We ran DFT-PBEsol on AuNi2Fe in R-3m and found that its formation enthalpy is 0.1 eV atom⁻¹.